CuAl5 (P4/mmm), (101) surface, 8.2 Å film by DFT-PBEsol → surface energy per unit area 1.19 J/m^2
ordered Ga0.5Al0.5Sb(100) surface (#31), 17.3 Å thick layer by MS1 (remark: doubtful: it includes the strain energy of another functional's geometry) → surface energy per unit area 0.55 J/m^2
KLi2F3 (I4/mmm), (100) surface, 5.6 Å film by N12-SX (remark: doubtful: it includes the strain energy of another functional's geometry) → surface energy per unit area 0.46 J/m^2
TiSiGe(010) surface (#43), 6.5 Å thick layer by DFT-r2SCAN → surface energy per unit area 1.86 J/m^2
RbLiWO4(100) surface (#82), 14.4 Å thick layer by r²SCAN+D3(BJ) → surface energy per unit area 0.42 J/m^2
CoAgAl2(110) surface (#225), 6.4 Å thick layer by EAM (force field) → surface energy per unit area 1.03 J/m^2
RbKMnF6 (F-43m), (110) surface, 5.9 Å film by DFT-HSE06 → surface energy per unit area 0.14 J/m^2
YIrGa(001) surface (#62), 15.4 Å thick layer by DFT-PBEsol → surface energy per unit area 1.64 J/m^2
Ta3Al2(100) surface (#127), 10.4 Å thick layer by vdW-DF3-opt2 (remark: doubtful: it includes the strain energy of another functional's geometry) → surface energy per unit area 2.87 J/m^2
Pd2Al (Pnma), (001) surface, 15.6 Å film by DFT (LDA) (remark: doubtful: it includes the strain energy of another functional's geometry) → surface energy per unit area 2.06 J/m^2
RhNiAl2(110) surface (#225), 16.6 Å thick layer by DFT-r2SCAN → surface energy per unit area 1.67 J/m^2
Ti3Ga(111) surface (#221), 6.9 Å thick layer by WC (remark: doubtful: it includes the strain energy of another functional's geometry) → surface energy per unit area 2.18 J/m^2